Computed values

According to PBEsol ΔSCF on r2SCAN geometries, a Mo atom (bonded to 1 C at 1.96 Å, 1 O at 2.22 Å and 6 Mo at 2.58 to 3.31 Å; bonded to the added C; in the electrode's outer plane) at interstitial C (0.3 Å outside the electrode's outer plane) in a stack of Mo(110)/a-SiO2/Mo(110) MIM structure with 1.8 added oxygen atoms per nm² (remark: atoms' shifts narrowly missed their lab check; one small model of the interface; the stack has a lower, rebuilt form) has a Mo 3d5/2 core-electron binding energy (CEBE) from the Fermi level, with one-line calibration to experiment of 228.12 eV, a Mo 3d BE shift vs. the mean BE inside the defect-free electrode of -0.01 eV, an initial-state component of the Mo 3d binding-energy shift, referenced to the average peak position inside the electrode in the defect-free structure of 0.06 eV and a Mo 3d final-state shift vs. the mean peak position in the electrode interior in the absence of the defect of -0.07 eV.